Task: estimate the transition-state theory on optB88-vdW//r2SCAN+rVV10 result for the reaction [C6H6N]* + WOCl4 → Cl* + [C6H6N]WOCl3 at a full inhibitor layer of aniline (bound by aniline + OH* → C6H6N* + H2O; 4.5 per nm²) on a-Al2O3 with an OH site density of 7.2 sites/nm² (surface cell area 1.11 nm², p = 10 Pa) (remark: not checked against measurements; from a constrained structure, not a true saddle; one patch of a glass that a learned potential made; the constraint may raise the top; the slab has a lower form; with estimated vibrations).
Answer: Arrhenius activation energy referenced to the adsorbed state at 400 °C 2.39 eV, log10 of the rate constant from the adsorbed state in s⁻¹ at 400 °C -5.1 and log10 γ (γ = reaction probability per collision) at 400 °C -17.8

Task: estimate the transition-state theory on HSE06-D3(BJ)//r2SCAN+rVV10 result for dicarbonyl(cyclopentadienyl)(ethyl)ruthenium adsorbed on a full inhibitor layer of acetic acid (bound by AcOH + OH* → C2H3O2* + H2O; 3.4 per nm²), less one molecule per cell, on a-SiO2 with an OH site density of 4.1 sites/nm² (surface cell area 1.45 nm², p = 10 Pa) (remark: not checked against measurements; one patch of a glass that a learned potential made; the slab has a lower form; with estimated vibrations).
Answer: base-10 logarithm of the equilibrium fractional coverage of the intact adsorbate at 250 °C, without reactions -7.8

Task: estimate the transition-state theory on rev-vdW-DF2//r2SCAN+rVV10 result for the reaction Ru(tmm)(CO)3 → Ru(tmm)(CO)2* + CO (Ru(tmm)(CO)3 = tricarbonyl(trimethylenemethane)ruthenium) at a full inhibitor layer of aniline (bound by aniline + OH* → C6H6N* + H2O; 2.7 per nm²) on model native oxide of Mo: a-MoO3, 4.1 OH nm⁻² (surface cell area 1.46 nm², p = 10 Pa) (remark: not checked against measurements; from a constrained structure, not a true saddle; one patch of a glass that a learned potential made; with estimated vibrations).
Answer: Arrhenius activation energy referenced to the adsorbed state at 250 °C 1.75 eV, log10 of the rate constant from the adsorbed state in s⁻¹ at 250 °C -2.8, log10 kr (reverse reaction, kr in s⁻¹) at 250 °C 8.0 and log10 γ (γ = reaction probability per collision) at 250 °C -14.8

Q: What does RPBE//r2SCAN+rVV10 give for H2 adsorbed on a full inhibitor layer of diethyl sulfide (bound by Et2S → C2H5S* + C2H5*; 2.2 per nm²) on bare TiN(100) (1.78 nm² cell) (remark: r2SCAN+rVV10 missed its lab check on layers' densities and losses)?
A: The adsorption energy for molecular (undissociated) adsorption, negative if favorable is 0.34 eV.

Q: What does transition-state theory on HSE06-D3(BJ)//r2SCAN+rVV10 give for (cyclopentadienyl)tris(dimethylamido)hafnium adsorbed on amorphous InGaZnO4 with 6.9 OH per nm² (1.16 nm² cell, gas at 10 Pa) (remark: not checked against measurements; one patch of a glass that a learned potential made; the slab has a lower form)?
A: The base-10 logarithm of the equilibrium fractional coverage of the intact adsorbate at 250 °C, without reactions is 0.0.

Q: What does transition-state theory on r2SCAN+rVV10 give for the reaction HfCl4 → HfCl3* + Cl* at a full inhibitor layer of butanoic acid (bound by nPrCOOH → C4H7O2* + ½ H2; 6.1 per nm²), less one molecule per cell, on bare copper(111) (surface cell area 1.48 nm², p = 10 Pa) (remark: not checked against measurements; from a constrained structure, not a true saddle; the inhibitors move aside, over an unknown barrier; the top may be a constrained point on the way into the layer; with estimated vibrations)?
A: The log10 of the site-normalized net reaction rate in s⁻¹ at 150 °C, with competing channels neglected is -4.1, the log10 of the site-normalized net reaction rate in s⁻¹ at 250 °C, with competing channels neglected is -3.4 and the log10 of the site-normalized net reaction rate in s⁻¹ at 350 °C, with competing channels neglected is -2.9.

Q: What does r2SCAN+rVV10 give for the reaction Ru(EtCp)2 → C14H17Ru* + H* (by C-H scission; Ru(EtCp)2 = bis(ethylcyclopentadienyl)ruthenium) on bare rhodium(111) (lateral cell area: 0.99 nm²) (remark: not checked against measurements; r2SCAN+rVV10's magnetism here may be an artefact)?
A: The energy change from isolated reactants to adsorbed products, surface annealed is -3.07 eV.

Task: estimate the optB88-vdW//r2SCAN+rVV10 result for the reaction MoCl5 → MoCl4* + Cl* at a full inhibitor layer of butanethiol (bound by BuSH + OH* → C4H9S* + H2O; 5.8 per nm²) on hydroxylated hexagonal La2O3(0001), with 10.0 OH per nm² (1.20 nm² cell) (remark: not checked against measurements; a structure isn't fully relaxed; a surface atom is drawn up, over an unknown barrier; from a constrained structure, not a true saddle; the slab has a lower form; the surface has many forms, and lower ones may exist).
Answer: transition-state energy relative to the separated reactants 3.17 eV, reaction barrier from the adsorbed state 3.82 eV and inhibitor-induced shift in transition-state energy (inhibited minus uninhibited surface, each at its best site) 7.06 eV